We ran HSE06-D3//r2SCAN+rVV10 on HfBr4 adsorbed on Si(100)-(2×1), with one H on each dimer atom (coverage 0.85 per nm², intact) (remark: not checked against measurements) and found that its adsorption energy (negative if bound) is -0.77 eV.

When ZrCl4 adsorbed on amorphous SiO2 with 4.1 OH per nm² (coverage 0.69 per nm², intact) is calculated with RPA@PBEsol//r2SCAN+rVV10 (remark: not checked against measurements; distant slab atoms move, so it may depend on the cell's size; one small patch, and a learned potential made the glass; the surface is metastable, as it has a lower form), the adsorption energy (negative if bound) is -1.05 eV.